| Formula | Symmetry | Case | Method | Remark | Result | experimental value |
|---|---|---|---|---|---|---|
| La2Te2S | R-3m | +1.5% biaxial strain in the (0001) plane | HSE06+D3 | - | volume 36 Å³/atom | - |
| BNi<sub>2</sub>Pd<sub>4</sub>Ti<sub>2</sub> | I4/mmm, No. 139 | - | BEEF-vdW | - | magnetic moment 0.3 μB/atom | - |
| AgCa<sub>2</sub>S<sub>4</sub>Sc | P2/m, No. 10 | under uniaxial strain of -1.2% in the [100] direction | r2SCAN | - | volume 21 Å³/atom | - |
| CoFe<sub>2</sub>Mn<sub>3</sub> | P2/m, No. 10 | - | r2SCAN | doubtful | density of states within about 0.4 eV of the Fermi level 1.097 states/eV per atom; largest spin moment on one atom 2.609 μB | - |
| Al<sub>5</sub>Mn<sub>3</sub> | P4/mmm, No. 123 | - | PET-OMat-S (machine-learned potential) | - | volume 13 Å³/atom | - |
| PdAuCu2In8 | I4/mmm | - | r2SCAN | - | density 8.589 g/cm³; mean distance to the nearest neighbour 2.745 Å; mean distance from the Pd site to its 8 nearest neighbours 2.769 Å | - |
| BaLa<sub>2</sub>O<sub>2</sub> | I4/mmm, No. 139 | +1% isotropic strain within the (110) plane | optPBE-vdW | - | theoretical band gap 0.0 eV | - |
| H<sub>2</sub>IRb | Pmmn, No. 59 | - | SCAN+rVV10 | doubtful: it relaxed to a cell whose proportions differ from the given one's by over 8% | hole mass (harmonic mean over directions) 1.820 m_e | - |
| GaAl6NAs6 | Cm | - | HSE06 | - | theoretical smallest direct gap 1.097 eV | - |
| MgO<sub>8</sub>V<sub>3</sub> | C2/m, No. 12 | - | SevenNet-0 (machine-learned potential) | - | lowest optical phonon at the zone centre (negative if imaginary) -117.7 cm⁻¹ | - |
| AgCo<sub>4</sub>Ti<sub>5</sub> | P4/mmm, No. 123 | under uniaxial strain of +1.5% in the [110] direction | LDA | doubtful | magnetic moment 0.1 μB/atom | - |
| LN-type zinc metatitanate | - | sheared by +0.75% between the [0001] and [1-100] axes | PBEsol | - | energy relative to the unstrained cell 0.119 meV/atom; shear stress 0.501 GPa | - |
| ZnSe (zinc monoselenide) | R3m, No. 160 | (0001)-plane biaxial strain: +1.5%, cell clamped out of plane | PBEsol | - | electron effective mass 0.09 m_e | unstrained ZnSe (zincblende, F-43m): electron mass 0.14 m_e |
| Ag2Zn2AlGaSe6 | P1 | - | HISS | - | theoretical band gap 1.7 eV | - |
| CdH<sub>12</sub>O<sub>9</sub>Te | R3, No. 146 | at a pressure of 3 GPa | TPSS | doubtful | hole mass (harmonic mean over directions) 4.243 m_e | - |
| GeNbO<sub>4</sub> | I-4, No. 82 | keeping the VGeO<sub>4</sub> lattice | PBEsol+DMFT | - | largest lasting moment of a d shell in the paramagnet 0.718 μB; largest instantaneous moment of a d shell 1.482 μB | - |
| Mn2Ru3Pt2Ni3 | P4/mmm | - | PBEsol | doubtful: a reported test of magnetic order or of stability may not show what is said of it | magnetic moment 0.6 μB/atom | - |
| As<sub>4</sub>Be<sub>2</sub>GeSi | I-4, No. 82 | - | PET-OMat-S (machine-learned potential) | - | elastic constant C44 63.97 GPa; Poisson's ratio (Hill average) 0.206; longitudinal speed of sound in a polycrystal 5.689 km/s; transverse speed of sound in a polycrystal 3.462 km/s; elastic Debye temperature 420.7 K | - |
| MnSi<sub>2</sub> (manganese disilicide) | P4/mmm, No. 123 | - | PBEsol | - | density of states within about 0.2 eV of the Fermi level 0.611 states/eV per atom; mean Fermi velocity 5.054 10⁵ m/s; shear modulus (Hill average) 102.0 GPa; Young's modulus (Hill average) 256.7 GPa; elastic constant C11 351.1 GPa; elastic constant C12 40.97 GPa | - |
| IrSbZr | P-62m, No. 189 | - | r2SCAN+SOC | - | volume 20 Å³/atom | - |
| GeO<sub>12</sub>Si<sub>3</sub>Zn<sub>4</sub> | P-1, No. 2 | at a pressure of 7.5 GPa | PET-OMAD-S (machine-learned potential) | - | volume 8 Å³/atom | - |
| Al<sub>2</sub>GaInP<sub>3</sub>Sb | Ima2, No. 46 | - | r2SCAN | - | volume 24 Å³/atom | - |
| TaW2S6 | Cm | - | TPSS | - | density of states within about 0.2 eV of the Fermi level 0.302 states/eV per atom | - |
| Br<sub>2</sub>CaClK | Cmcm, No. 63 | - | LDA | - | volume 28 Å³/atom | - |
| Mg4BiSe2Cl | I4/mmm | - | PBEsol+D3 | - | hole mass (harmonic mean over directions) 0.404 m_e | - |
| USb | Pm-3m | - | r2SCAN | - | density of states within about 0.2 eV of the Fermi level 0.493 states/eV per atom; mean Fermi velocity 2.068 10⁵ m/s; spin polarisation near the Fermi level 67.67 %; shear modulus (Hill average) 30.55 GPa; Young's modulus (Hill average) 81.67 GPa; largest spin moment on one atom 2.800 μB | USb (Fm-3m): ordered moment 2.82 μB (for U, antiferromagnetic) |
| As<sub>2</sub>CsO<sub>7</sub>V | C2, No. 5 | +4.5% isotropic strain within the (010) plane | r2SCAN | - | magnetic moment 0.2 μB/atom | - |
| double perovskite CrO<sub>6</sub>Sr<sub>2</sub>Ta | - | NM calculation | RPA@r2SCAN | - | energy relative to the ferromagnetic start 1487 meV per Cr atom | - |
| Al<sub>3</sub>InLa<sub>4</sub>Zn<sub>4</sub> | Pm, No. 6 | under uniaxial strain of -2.25% in the [100] direction | PBEsol | - | volume 23 Å³/atom | - |
| MnPdS<sub>2</sub> | R-3m, No. 166 | - | PBEsol | - | orbital moment of the most magnetic element 0.009 μB | - |
| O<sub>8</sub>SnTi<sub>3</sub> | P2, No. 3 | - | GLLB-SC | - | electron effective mass 1.50 m_e | - |
| GaNbO<sub>8</sub>Pb<sub>4</sub> | Cmmm, No. 65 | at a pressure of 2 GPa | GLLB-SC | - | theoretical band gap 3.4 eV | - |